Simulation summary

compound & space group & system & method & remark & formation energy [eV] \\
\hline
CdZnSeTe & I2$_{1}$2$_{1}$2$_{1}$, No. 24 & neutral Zn-on-Cd antisite defect (site 2 of 2), supercell size: 32 atoms, reference: pure elements & r2SCAN meta-GGA & - & 0.0 \\
La$_{2}$Ni$_{3}$AuAs$_{4}$ & P$\bar{4}$m2, No. 115 & neutral missing As atom (site 3 of 3), supercell size: 40 atoms, reference: pure elements & MACE-MPA-0 (machine-learned potential) & - & 1.0 \\
In$_{2}$TeSe & R$\bar{3}$m, No. 166 & neutral missing Te atom, supercell size: 28 atoms, reference: pure elements & HSE06 hybrid DFT & doubtful: it includes the strain energy of another functional's geometry & 0.9 \\
SrMg$_{2}$ScAu$_{4}$ & R$\bar{3}$m, No. 166 & neutral Mg-on-Sc antisite defect, supercell size: 32 atoms, reference: pure elements & DFT (PBEsol) & - & 0.7 \\
Sc2CoNiGa10 & P4/mmm & neutral C interstitial, 28-atom cell, from the pure elements & DFT (PBEsol) & - & 2.0 \\
SrPdZnGa$_{2}$ & I$\bar{4}$m2, No. 119 & neutral missing Pd atom, supercell size: 25 atoms, reference: pure elements & r2SCAN meta-GGA & - & 1.5 \\
MgPd$_{2}$Au$_{5}$ & Pbam, No. 55 & neutral missing Pd atom, supercell size: 32 atoms, reference: pure elements & r2SCAN meta-GGA & - & 1.2 \\
In$_{3}$P$_{2}$As & P6$_{3}$mc, No. 186 & neutral As-on-In antisite defect (next to 3 As and 1 P), supercell size: 36 atoms, reference: pure elements & HSE06 hybrid DFT & doubtful: it includes the strain energy of another functional's geometry & 2.1 \\
LuScS$_{2}$Br$_{2}$ & - & neutral missing Lu atom in a sheet, supercell size: 36 atoms, reference: pure elements & SevenNet-l3i5+D3(BJ) (machine-learned potential) & - & 8.2 \\
Zn$_{3}$S$_{2}$Te & R3m, No. 160 & neutral missing Te atom, supercell size: 24 atoms, reference: pure elements & r2SCAN meta-GGA & - & 2.5 \\
Zr$_{5}$In$_{3}$ & P6$_{3}$/mcm, No. 193 & neutral Zr self-interstitial, supercell size: 32 atoms, chemical potential limit: Zr-rich & r²SCAN+SOC & - & 1.4 \\
V4Mo5 & C2/m & neutral V vacancy (site 1 of 2), 36-atom cell, V-rich & MACE-MPA-0 (machine-learned potential) & - & 3.4 \\
SnPt$_{3}$Se$_{8}$ & P$\bar{3}$m1, No. 164 & neutral missing Se atom (site 1 of 4), supercell size: 36 atoms, reference: pure elements & PET-OMAD-S (machine-learned potential) & doubtful: it includes the strain energy of another functional's geometry & 2.0 \\
YbRu2P2 & I4/mmm & neutral Yb vacancy, 25-atom cell, from the pure elements & rMS-RPBEl & doubtful: it includes the strain energy of another functional's geometry & 3.6 \\
MgCdTe$_{2}$ & Pmn2$_{1}$, No. 31 & neutral missing Cd atom, supercell size: 32 atoms, reference: pure elements & DFT (PBEsol) & - & 2.9 \\
Na$_{2}$LaBiTe$_{4}$ & P2/m, No. 10 & neutral La-on-Na antisite defect (site 2 of 2), supercell size: 32 atoms, reference: pure elements & DFT-LDA & doubtful: it includes the strain energy of another functional's geometry & -0.6 \\
Sc$_{6}$Ru$_{5}$Co & Immm, No. 71 & neutral Co-on-Ru antisite defect (site 2 of 3), supercell size: 24 atoms, reference: pure elements & DFT (PBEsol) & - & 0.3 \\
Sn2Ge5Si & Pmm2 & neutral Ge vacancy (site 3 of 5), 32-atom cell, from the pure elements & DFT-LDA & doubtful & 2.2 \\
Ca2HgBr6 & C2/m & neutral Br interstitial, 27-atom cell, from the pure elements & HSE06+D3(BJ) & doubtful: it includes the strain energy of another functional's geometry & 1.1 \\
La$_{3}$CdAlS$_{7}$ & P6$_{3}$, No. 173 & neutral missing S atom (site 2 of 3), supercell size: 24 atoms, reference: pure elements & r²SCAN+SOC & doubtful: it includes the strain energy of another functional's geometry & 3.0 \\
ScWCr$_{4}$ & F$\bar{4}$3m, No. 216 & neutral missing Cr atom, supercell size: 24 atoms, reference: pure elements & r²SCAN+rVV10 & - & 3.2 \\
PbFCl-type calcium hydride chloride & P4/nmm, No. 129 & neutral missing H atom, supercell size: 48 atoms, reference: pure elements & PET-OMat-S+D3(BJ) (machine-learned potential) & - & 1.4 \\
Ca$_{2}$SnS$_{4}$ & Ama2, No. 40 & neutral missing Sn atom, supercell size: 28 atoms, reference: pure elements & HSE06 hybrid DFT & - & 3.5 \\
CdHg$_{3}$ZnS$_{5}$ & Cm, No. 8 & neutral Hg-on-S antisite defect (site 1 of 5), supercell size: 30 atoms, reference: pure elements & DFT (PBEsol) & - & 3.6 \\